Calculated properties

1. ScInGaN₃ (space group C2), neutral Ga-on-In antisite (site 1 of 2), 48-atom cell: WC computed largest gap near EF 1.960 eV, computed energy gap between occupied and unoccupied states 1.960 eV
2. MgCd₃Se₄ (space group P-43m), As replacing Se, 1 in 16: r2SCAN meta-GGA computed largest gap near EF 1.345 eV, computed energy gap between occupied and unoccupied states 0.000 eV
3. GdTaO4 (space group P2/c): HISS computed largest gap near EF 6.576 eV, computed energy gap between occupied and unoccupied states 6.576 eV, maximum local spin moment 6.936 μ_B
4. BaHOI (space group Pnma), Cs substituting for Ba, 6.25% Cs: DFT (PBEsol) computed largest gap near EF 4.034 eV, computed energy gap between occupied and unoccupied states 0.000 eV
5. zinc blende ZnSe, Nb replacing Zn, 1 in 16: r2SCAN meta-GGA computed largest gap near EF 1.155 eV, computed energy gap between occupied and unoccupied states 0.000 eV; vs measured: undoped ZnSe (F-43m): band gap 2.7 eV (bulk)
6. In₂Ga₄N₅As (space group P3): r2SCAN+rVV10 computed largest gap near EF 1.130 eV, computed energy gap between occupied and unoccupied states 1.130 eV
7. Hf₃PtSe₈ (space group P-3m1), neutral Se vacancy defect (site 4 of 4), 36-atom cell: HSE06+D3(BJ) computed largest gap near EF 0.358 eV, computed energy gap between occupied and unoccupied states 0.000 eV
8. HfSn₃S₃Se₅ (space group P3m1), neutral Se-on-Sn antisite (site 3 of 3), 36-atom cell: rVV10 computed largest gap near EF 0.387 eV, computed energy gap between occupied and unoccupied states 0.387 eV
9. Ga₄Al₃P₃As₄ (space group Cm), neutral H interstitial defect, 28-atom cell: HSE06 hybrid DFT computed largest gap near EF 0.955 eV, computed energy gap between occupied and unoccupied states 0.467 eV, net spin magnetisation per cell 1 μ_B, maximum local spin moment 0.082 μ_B
10. Y₄Zr₃O₁₂ (space group P-1): HISS computed largest gap near EF 6.727 eV, computed energy gap between occupied and unoccupied states 6.727 eV
11. In₄Se₃S (space group Pm), neutral Se vacancy defect (site 1 of 3), 32-atom cell: GW (G₀W₀@r2SCAN) computed largest gap near EF 1.412 eV, computed energy gap between occupied and unoccupied states 1.412 eV
12. Cd₂SSe (space group P3m1), neutral S-on-Cd antisite (next to 4 S), 32-atom cell: r2SCAN meta-GGA computed largest gap near EF 0.857 eV, computed energy gap between occupied and unoccupied states 0.857 eV
13. ZrNb3O6 (space group R-3): HISS computed largest gap near EF 2.360 eV, computed energy gap between occupied and unoccupied states 2.360 eV
14. wolframite-type scandium tantalate, In replacing Sc, 1 in 8: DD-r2SCANH computed largest gap near EF 6.455 eV, computed energy gap between occupied and unoccupied states 6.455 eV
15. SnGeSe2, neutral Ge vacancy (site 1 of 2) in a sheet, 32-atom cell: vdW-DF-cx computed largest gap near EF 0.792 eV, computed energy gap between occupied and unoccupied states 0.000 eV
16. arsenic triselenide (space group C2/m): PBEsol+SOC computed largest gap near EF 0.593 eV, computed energy gap between occupied and unoccupied states 0.593 eV; vs measured: As2Se3 (amorphous): optical gap 1.75 eV (approximate)